Simulation summary

Crystal	Space group	Case	Functional	Remark	Result	lab value
Ta$_3$VO$_{10}$	Amm2	+4.5% shear strain between [001] and [100]	DFT-PBEsol	doubtful	conduction-band effective mass 1.48 m_0	-
zinc-blende GaAs	F-43m	-4.5% uniaxial strain along [111], other dimensions held	bond-order (force field)	-	strain energy 20.74 meV per atom; axial stress under uniaxial loading (tensile positive) -6.615 GPa	-
CrVO$_2$S$_2$	Cmmm	-	DFT-PBE	-	cell parameter a 6.361 angstrom; lattice parameter b 8.341 angstrom; lattice parameter c 2.985 angstrom; density 4.175 g/cc; mean nearest-neighbor separation 2.060 angstrom	-
Zr$_6$C$_5$	C2/m	-	PET-OMAD-S (machine-learned potential)	-	lowest zone-centre optic mode frequency (negative when imaginary) 181.7 cm-1	-
paraelectric LiNbO3	R-3c	at 8 GPa	DFT-PBE	-	conduction-band effective mass 0.60 m_0	-
skutterudite LaRu$_4$P$_{12}$	-	-0.5% uniaxial strain along [001]	r2SCAN+D3(BJ)-ATM	-	volume 15.4 Å^3/atom	-
wurtzite-derived zinc silicon nitride	-	+2% biaxial strain in the (010) plane, other dimensions held	DFT-PBE	-	static dielectric constant ε$_0$ 10.8	-
Bi3SbSe6	R3m	-	SevenNet-0+D3(BJ) (machine-learned potential)	without LO-TO splitting	highest optical phonon frequency at Γ 176 cm-1	-
In$_2$AuBi	F-43m	-	DFT-PBE	-	heat of formation 0.03 eV atom⁻¹	-
ordered Zr$_{0.5}$Ti$_{0.5}$O$_2$	Pmmm	-	DFT (r2SCAN)	-	cell parameter a 3.126 angstrom; lattice parameter b 6.689 angstrom; lattice parameter c 6.729 angstrom; density 4.794 g/cc; mean nearest-neighbor separation 2.009 angstrom; d$_{min}$(Zr–first shell) 2.044 angstrom	Zr0.5Ti0.5O2 (orthorhombic, Pbcn): density = 5.06 g/cm³
Fe (iron)	Im-3m	started as Fmmm	WC	-	net magnetic moment μ 2.02 μ_B/atom	saturation moment per atom = 2.221 μB
Mg$_2$Ge$_2$N$_3$Cl$_3$	R3	+3.6% biaxial strain in the (10-10) plane, other dimensions held	DFT-PBEsol	-	conduction-band effective mass 0.34 m_0	-
chalcopyrite magnesium silicon arsenide	-	-	DFT-PBE	doubtful	mean electronic dielectric constant ε$_∞$ 10.22; orientationally averaged refractive index in the long-wavelength limit 3.197	-
Y$_2$TaNbO$_8$	C2	+1% biaxial strain in the (001) plane	SevenNet-l3i5 (machine-learned potential)	-	volume 12.9 Å^3/atom	-
Sc5N4P	I4/m	+0.75% biaxial strain in the (001) plane	PET-MAD-S 1.6 (machine-learned potential)	-	volume 12.9 Å^3/atom	-
Si$_4$C$_3$Ge	Amm2	+2% uniaxial strain along [001], other dimensions held	PET-OMat-S (machine-learned potential)	-	strain energy 4.205 meV per atom; axial stress under uniaxial loading (tensile positive) 5.181 GPa	-